Computed values

Crystal	Case	Functional	Remark	Result
InGaZnO4 in the amorphous phase	O atom (bonded to 2 In, 1 Ga and 1 Zn; 2.99 Å from the defect) at an O vacancy with one H 4.0 Å away (charge -1; as H on metal; the missing O was bonded to 1 In, 1 Ga and 1 Zn; the metals nearest to the vacant site are Ga at 1.4 Å, In at 1.7 Å, Zn at 2.2 Å, Zn at 3.3 Å and In at 3.5 Å)	DFT-r2SCAN	such values missed their lab check; a learned potential made the glass; metals trap two of the electrons, and in HSE06 such forms are almost never as stable as charge +1	¹⁷O QCC (C_Q) -1.38 MHz; quadrupolar asymmetry parameter η_Q 0.38
amorphous oxide of Ga and Zn in the atomic ratio 5:1	O atom (bonded to 2 Ga and 1 Zn; 2.98 Å from the defect) at an O vacancy holding two H (charge 0; as two H on metals; the missing O was bonded to 3 Ga; nearest metals Ga at 1.8 Å, Ga at 2.1 Å, Ga at 2.2 Å, Ga at 3.1 Å and Zn at 3.4 Å)	HSE06 on r²SCAN geometries	such values missed their lab check; a learned potential made the glass; the sign means little, as η is near 1	¹⁷O QCC (C_Q) 5.21 MHz
amorphous indium gallium zinc oxide with an atomic ratio of In:Ga:Zn = 2:1:3	O atom (bonded to 2 In and 2 Zn; 3.43 Å from the defect) at an O vacancy holding one H (charge +1; as H on metal; the missing O was bonded to 3 In; nearest metals In at 2.1 Å, In at 2.2 Å, In at 2.6 Å, Ga at 2.7 Å and Ga at 3.2 Å)	LAK on r²SCAN geometries	such values missed their lab check; a learned potential made the glass	¹⁷O QCC (C_Q) 1.69 MHz
amorphous oxide of In and Zn in the atomic ratio 1:1	O atom (bonded to 2 In and 2 Zn; 2.51 Å from the defect) at an O vacancy with one H 2.0 Å away (charge -1; as H on metal; the missing O was bonded to 1 In and 3 Zn; the metals nearest to the vacant site are In at 1.6 Å, Zn at 1.9 Å, Zn at 2.1 Å, Zn at 2.6 Å and Zn at 3.3 Å)	HSE06 on r²SCAN geometries	such values missed their lab check; a learned potential made the glass; it may ionize in a larger cell; metals trap two of the electrons, and in HSE06 such forms are almost never as stable as charge +1	¹⁷O QCC (C_Q) -3.49 MHz